Calculated properties

crystal & space group & system & theory & remark & result \\
\hline
the fcc Ir(111) / 4 atomic planes of W2N (fcc metal with ordered N in half of its octahedral holes)(001) / fcc Ir(111) junction & - & listed from the bottom up, matched at 15:5:15 surface cells, strained by up to 2.8%, each crystal's close-packed rows turned from the last one's by 4° then 4°, the two leads aligned & LAK + Landauer transport & the same calculation in r2SCAN missed its lab check on sharp joins of pure metals; an idealized interface; a layer is distorted or partly rebuilt & specific resistance 3.22 fΩ m²; average electron reflection coefficient 85.9 %; G/A (Landauer) 0.2669 ×10¹⁵ S/m² \\
the gas-phase dissociative electron attachment e⁻ + iPrCp → C5H4⁻ (SMILES [C]1C=CC=C1) + iPr & - & parent molecule: isopropylcyclopentadienyl radical & PBE0-D3(BJ)//ωB97X-D3(BJ) & not checked against measurements & thermochemical threshold at 0 K 2.54 eV \\
fourth transition state in the aqueous cleavage of the Si-N bond of Si(NH2)F2-NH2 (a cluster model of silicon nitride) by water (helped by H3PO4) & - & 3 further explicit waters, etchant at 1 mol/L, associative path; at this point: H transfer & B3LYP-D4/C-PCM & - & Si–N distance to the leaving group 1.926 Å; abs(ν_imag) 528 cm-1 \\
wurtzite GaN with 8.33% Zn and 8.33% Ti on the cation sublattice & - & 0 GPa, Ga40Zn4Ti4N48 quasirandom supercell, single configuration & DFT (PBEsol) & not checked against measurements & ε11^S (static, ⊥ c) 11.10; ε∥(0) for E ∥ c at fixed strain 13.12 \\
anatase TiO2 with 4 Hf for Ti in 8 formula units & - & one quasi-random cell, stress-free & DFT (PBEsol) & the same calculation in r2SCAN+rVV10 missed its lab check; these methods wrongly put other TiO2 phases below rutile & total energy referenced to the rutile polymorph -62.5 meV per formula unit \\
amorphous InGaZnO4 with a low mass density of 4.75 g cm⁻³ & - & O atom (bonded to 1 In and 2 Ga; 3.48 Å from the defect) at interstitial H (charge -1; as a hydroxyl; nearest metals Ga at 2.4 Å, In at 2.5 Å, In at 2.6 Å, In at 2.8 Å and Ga at 3.0 Å) & r2SCAN meta-GGA & not checked against measurements; a learned potential made the glass; it may ionize in a larger cell; metals trap two of the electrons, and in HSE06 such forms are almost never as stable as charge +1; without the cell's charged background, about 0.2 eV higher per unit of positive charge; with the core hole its sign may differ & initial-state O 1s binding energy relative to the average for oxygen in the defect-free film -0.06 eV; initial-state O 1s core-level shift (CLS) from the same atom's binding energy in the pristine structure -0.17 eV \\
H interstitial in amorphous In-Ga-Zn-O (In:Ga:Zn = 1:1:4) & - & 156-atom model no. 4, EF = E_CBM, chemical potential from ½H2 & DD-PBE0 & a learned potential made the glass; the activation energy is too high, to judge by measurements & E_f + Em (lowest formation energy, long-range migration barrier), q = +1 0.70 eV \\
second transition state in the aqueous cleavage of the Si-O bond of SiH(OSiH3)2-OSiH3 (a cluster model of hydrogen silsesquioxane) by HF with H3O⁺ & - & 3 further explicit waters, etchant at 1 mol/L, its parts already together, associative path; at this point: Si-O breaks & ωB97M-V/SMD//B3LYP-D4 & - & Wiberg bond index (WBI) for the Si-O bond to the departing group 0.20; intrinsic atomic orbital partial charge on the central silicon atom 1.69 e; IAO-derived partial atomic charge on the O being displaced -0.87 e \\
wurtzite Zn0.67Mg0.33O with Na on 4.17% of the cation sites and compensating vacancies on 2.08% of the O sites & - & stress-free, one quasi-random Zn30Mg16Na2O47 cell, single domain & r²SCAN+rVV10 & not checked against measurements & elastic stiffness C11 189 GPa; elastic stiffness C12 113 GPa; elastic stiffness C13 99 GPa; elastic stiffness C33 168 GPa; elastic stiffness C44 40 GPa \\
initially bare (10-10) surface of wurtzite ZnO after O→S exchange of 0.7 per nm² & - & reaction O(surface) + H2S(g) → S(surface) + H2O(g), 1.34 nm² surface cell & HSE06//r²SCAN+rVV10 & not checked against measurements & mean energy change of the reaction on going from zero to this coverage -1.24 eV \\
the gas-phase ion-pair formation e⁻ + La(iPrCp)3 → La(iPrCp)2⁺ (rearranged) + iPrCp⁻ + e⁻ & - & - & PBE0-D3(BJ)//ωB97X-D3(BJ) & not checked against measurements & thermochemical threshold at 0 K 6.62 eV \\
gaseous B(SiH3)3 & - & name: tris(silyl)borane & ωB97X-D3(BJ) & - & distance from the boron centre to a ligand silicon atom 1.996 Å; Si-B-Si bond angle (min.) 119 degrees; largest Si–B–Si bond angle 122 degrees \\
pair of neutral Ca and Mn atoms in vacuum & - & lowest-energy state found, separate α and β spatial orbitals & scalar-relativistic r²SCAN & - & net number of unpaired electrons at 1.1 Å 1; net number of unpaired electrons at 1.2 Å 1; net number of unpaired electrons at 1.3 Å 1; net number of unpaired electrons at 1.4 Å 1; net number of unpaired electrons at 1.5 Å 3; net number of unpaired electrons at 1.6 Å 3 \\
non-crystalline In–Ga–Zn oxide with [In]:[Ga]:[Zn] = 1:3:6 & - & Ga atom (bonded to 4 O; 3.67 Å from the defect) at an O vacancy (charge +2; the missing O was bonded to 1 Ga and 3 Zn; nearest metals Zn at 2.1 Å, Zn at 2.4 Å, Ga at 2.5 Å, Ga at 2.9 Å and Zn at 3.2 Å) & HSE06 on r²SCAN geometries & such values missed their lab check; a learned potential made the glass; the structure isn't a minimum in HSE06; includes a lasting rearrangement of the glass & ⁷¹Ga QCC (C_Q) -22.2 MHz \\
amorphous In-Zn oxide (In:Zn = 5:1) & - & O atom (neighbours In at 2.12 Å (which has 4 O), In at 2.23 Å (4 O), In at 2.25 Å (6 O), In at 2.33 Å (6 O); 2.53 Å from the defect) at an O vacancy (charge +1; the missing O was bonded to 3 In and 1 Zn; nearest metals In at 1.7 Å, Zn at 2.4 Å, In at 2.7 Å, In at 2.9 Å and In at 2.9 Å) & LAK on r²SCAN geometries & a learned potential made the glass; it may ionize in a larger cell; this form is never the stable one in HSE06 & s contribution to the local spin moment in the PAW sphere 0.007 electrons; l = 1 projected spin population in the atom's PAW augmentation sphere 0.049 electrons \\
wurtzite aluminium nitride & - & Sc-on-Al substitution (ScAl), electrically neutral & HSE06 hybrid DFT & - & Sc–N interatomic distance (3 closest N neighbours) 2.03 Å; stretching force constant between scandium and each of its 3 nearest nitrogen atoms 11.2 eV/Å²; Sc–N distance (4th nearest N atom) 2.07 Å; k_stretch(Sc–N) for the 4th nearest N 8.5 eV/Å² \\
Hf2Si2O5N2 in the amorphous state & - & reaction Hf-O + H2O → Hf-OH + H-O of one molecule with one Hf-O bond, at one 1.89 Å bond picked as typical, with the attacked Hf bonded to 3 O and 2 N, and the leaving O to 1 Si and 1 Hf at an angle of 157° to the bond & transition-state theory on r²SCAN+rVV10 & not checked against measurements; a learned potential made the glass; the search is unsure in glasses with a metal; the attacked bond doesn't fully break; no tunnelling or back reaction & decadic logarithm of the rate coefficient in s⁻¹ for a molecule in the site neighbouring the bond at 400 °C 1.2; base-10 logarithm of the per-bond reaction rate in s⁻¹ under equilibrium with the gas phase (p = 1 bar, T = 400 °C) -2.9; decadic logarithm of the rate coefficient in s⁻¹ for a molecule in the site neighbouring the bond at 900 °C 5.9; base-10 logarithm of the per-bond reaction rate in s⁻¹ under equilibrium with the gas phase (p = 1 bar, T = 900 °C) 0.5 \\
rutile-type TiO2 & - & fully strained epitaxial (101) film on MoO2, P1 phase, ideal rutile axes & r²SCAN+rVV10 & not checked against measurements & unit cell parameter a 4.635 Å; b 4.848 Å; lattice parameter c 2.924 Å; V/f.u. 32.82 Å³; maximum absolute deviation of the lattice angles α, β, γ from 90° 2.5 degrees \\
beta-Si3N4 & P63/m & interstitial C, charge +4, atom: N with 1 C at 1.38 Å and 3 Si at 1.91 to 1.95 Å, 1.4 Å from the defect & r2SCAN meta-GGA & - & ground-state partial charge on nitrogen from Bader analysis -1.87 e; shift in the QTAIM atomic charge of N from its value in the defect-free crystal 0.44 e \\
non-crystalline In–Ga–Zn oxide with [In]:[Ga]:[Zn] = 2:1:2 & - & Ga atom (bonded to 4 O; 3.50 Å from the defect) at an O vacancy (charge 0; the missing O was bonded to 2 In and 2 Zn; nearest metals Zn at 1.8 Å, In at 1.9 Å, Zn at 2.2 Å, In at 2.5 Å and In at 2.9 Å) & r2SCAN meta-GGA & not checked against measurements; a learned potential made the glass; it may ionize in a larger cell; with the core hole its sign may differ & initial-state Ga 1s binding energy relative to the average for gallium in the defect-free film 0.42 eV; initial-state Ga 1s core-level shift (CLS) from the same atom's binding energy in the pristine structure 0.06 eV \\
HCl-adsorbed GaN(10-10) (surface density 2.0 HCl nm⁻², no preadsorbed species) & - & 0.99 nm² surface cell & HSE06//r²SCAN+rVV10 & - & valence band maximum of the slab's upper half relative to vacuum -7.22 eV; conduction band edge of the slab's upper half on the absolute (vacuum) scale -4.23 eV \\
H_O (one H on an O site) in amorphous Ga2O3 & - & charge state 0, H bonded to two Ga atoms (1.59 and 2.19 Å), closest O 2.46 Å away from H & r2SCAN meta-GGA & a learned potential made the glass & H Bader charge -0.46 e \\
3-atom Ta cluster on bare NiSi(010), in the setting Pnma, whose b is the shortest axis & - & most stable isomer identified, with any surface reaction & r²SCAN+rVV10 & this method missed its lab check; may include a change of the surface itself; it reacts with the surface, and a lower structure may well be missing; the thin slab distorts; the surface is metastable, as it has a lower form & −E_form per atom of the adsorbed cluster, relative to isolated adatoms (positive = stable) 0.42 eV; energy per atom relative to the bulk metal 0.10 eV; average energy per atom needed to remove all atoms of the cluster from the surface to vacuum as free atoms 8.21 eV \\
pair of neutral Zn and Hf atoms in vacuum & - & lowest-energy electronic solution found, head-on encounter, energy as ECM & scalar-relativistic MP2 & not checked against measurements; lacks spin-orbit coupling, which matters here; less sure, as one determinant describes the pair poorly & minimum approach distance at an energy of 1 eV 2.228 Å; minimum approach distance at an energy of 3 eV 1.980 Å; minimum approach distance at an energy of 10 eV 1.652 Å \\
the gas-phase dissociative electron attachment e⁻ + SiH2(C2H4) → SiH(C2H4) + H⁻ & - & - & B2GP-PLYP-D3(BJ)//ωB97X-D3(BJ) & not checked against measurements & thermochemical threshold at 0 K 3.31 eV \\
AuCu3-type MgPd3 & - & DFT-r2SCAN optimised crystal structure & LAK & - & Sharvin conductance per unit area through the (001) plane 0.833 ×10¹⁵ S/m²; Sharvin conductance per unit area through the (110) plane 0.884 ×10¹⁵ S/m²; Sharvin conductance per unit area through the (111) plane 0.886 ×10¹⁵ S/m² \\
Ti-site Ru in amorphous Ru50Ti50 & - & avg. over sites & r2SCAN meta-GGA & this method missed its lab check; a learned potential made the glass; only 1 site gave a value; sites were chosen for an easy hop of the host's atom & excess activation energy of vacancy-mediated hopping over Ti's own (hop barrier difference less vacancy binding) 0.28 eV \\
gas-phase ligand exchange Cu(acac)2 + AlH(CH3)2 → CuH(acac) + Al(acac)(CH3)2 & - & acac: acetylacetonate & ωB97M-V//ωB97X-D3(BJ) & not checked against measurements & ΔrH(298 K) -112.4 kJ/mol; Gibbs free energy of the products relative to the reactants at 100 °C and 1 bar -115.1 kJ/mol; Gibbs free energy of the products relative to the reactants at 200 °C and 1 bar -116.6 kJ/mol; Gibbs free energy of the products relative to the reactants at 300 °C and 1 bar -118.3 kJ/mol; Gibbs free energy of the products relative to the reactants at 400 °C and 1 bar -120.1 kJ/mol \\
electron-impact ion-pair formation from gas-phase MoO(NH2)2 yielding MoO(NH2)⁺ and NH2⁻ & - & - & r²SCAN-D4//ωB97X-D3(BJ) & not checked against measurements; a ground state's spin is unsure & thermochemical threshold at 0 K 10.60 eV \\
RhCl adsorbed on Rh(111) precovered with 6.0 O per nm² & - & 1.01 nm² cell & RPBE//rev-vdW-DF2 & the same calculation in rev-vdW-DF2 missed its lab check on clean surfaces & formation energy referenced to solid Rh and gas-phase HCl and H2 0.71 eV; change in adsorption energy relative to the clean surface (positive = weaker binding) 0.17 eV \\
columbium & Im-3m, no. 229 & interstitial O (O_{i}) & r²SCAN + defect scattering theory & - & specific residual resistivity (dilute limit) 4.66 μΩ cm per at.% \\
pair of neutral Te and Cs atoms in vacuum & - & lowest-lying state found, measured from the free-atom dissociation limit & scalar-relativistic r²SCAN & not checked against measurements & interatomic potential at 0.35 Å 10180.8 eV; interatomic potential at 0.4 Å 7124.2 eV; interatomic potential at 0.45 Å 5111.0 eV; interatomic potential at 0.5 Å 3764.9 eV; interatomic potential at 0.6 Å 2089.4 eV; interatomic potential at 0.7 Å 1256.2 eV \\